Simulation summary

## Y2Hf2O7 (space group C2/m)
HSE06 results
calculated widest gap near the Fermi level: 5.946 eV
calculated gap between filled and empty levels: 5.946 eV

## Pt2S2SeTe (space group Pm)
r2SCAN results
remark: doubtful: the k-mesh, or the interpolation on it, may be too coarse
density of states within about 0.4 eV of the Fermi level: 0.227 states/eV per atom

## InAlGa2P4 (space group Cm), (010) surface, 9.9 Å film
r2SCAN results
ionization potential: 5.69 eV

## scandium(III) oxide (space group C2/m)
PBEsol results
energy of formation: -3.59 eV per atom
measured: Sc2O3 (Ia-3): formation enthalpy -1910.6 kJ/mol

## AuW (space group Pm-3m)
AM05 results
density of states within about 0.4 eV of the Fermi level: 1.134 states/eV per atom
energy of mixing from Au and W in the Im-3m structure: 800.5 meV/atom

## BaSSe (010) surface (space group Cc), thickness t = 4.8 Å
HSE06@PBE results
ionization potential: 5.91 eV

## C3Hf2Ta (001) surface (space group I4/mmm), thickness t = 13.6 Å
PBE results
remark: doubtful: it includes the strain energy of another functional's geometry
surface energy: 1.71 J/m²

## As3GaIn2 (space group P3m1)
PBE results
lattice constant a: 4.272 Å
lattice constant c: 10.48 Å
density: 5.255 g/cm³
mean distance to the nearest neighbour: 2.583 Å
shortest distance between two atoms: 2.497 Å